According to PBEsol+DMFT, TiVMn$_{2}$S$_{8}$ (space group P1, no. 1) has a largest persistent d-electron local moment in the paramagnet of 2.914 μB and a largest instantaneous d-shell magnetic moment of 3.185 μB.

At the PBEsol+DMFT level, Rb$_{2}$MnF$_{5}$ (space group P4/mmm, no. 123) (on the lattice of Cs2MnF5) shows a largest persistent d-electron local moment in the paramagnet of 3.921 μB and a largest instantaneous d-shell magnetic moment of 3.971 μB.

At the PBEsol+DMFT level, Ir2Co3PtAl2 (space group Pmmm) (-1% biaxial strain in the (001) plane) shows a largest persistent d-electron local moment in the paramagnet of 0.751 μB, a largest instantaneous d-shell magnetic moment of 1.609 μB and a mass enhancement m*/m of 1.786.

According to PBEsol+DMFT, Fe$_{7}$Co$_{2}$Al$_{3}$ (space group Immm, no. 71) (Immm order with 67% unlike pairs) has a largest persistent d-electron local moment in the paramagnet of 2.137 μB and a largest instantaneous d-shell magnetic moment of 2.498 μB.